First-principles data

Formula & Space group & Case & Functional & Remark & Result \\
\hline
wurtzite GaN & P6$_{3}$mc & F-P pair (F$_\text{i}$–P$_\text{N}$), charge 0, spin 1/2, about Cs symmetry, nucleus: Ga with 3 N at 1.94 Å and 1 P at 2.25 Å, 2.25 Å from the atom with the most spin, mean of 2 alike & r2SCAN on HSE06 geometries & this charge is never the stable one; the isotropic part lacks core polarization; in a test radical the isotropic part was over 25% off the all-electron value & gallium-69 contact hyperfine constant -13.8 MHz; Ga-69 dipolar hyperfine constant A$_{dip}$ (A∥ = A$_{iso}$ + 2A_dip) 2.66 MHz \\
the gas-phase reaction Ir(allyl)(C2H4)2 → Ir(C2H4)2 + allyl & - & - & PBE0-D3(BJ) & - & shortest Ir-C bond to the ligand that leaves, measured in the reactant before dissociation 2.137 angstrom; maximum Ir–C bond distance to the dissociating ligand in the undissociated reactant 2.154 angstrom; Wiberg-Mayer bond order to the leaving group (total) 1.36; q$_{Bader}$(leaving ligand) in the reactant -0.19 e; non-ZPE-corrected dissociation energy to fragments in their unrelaxed geometries 444 kJ mol⁻¹ \\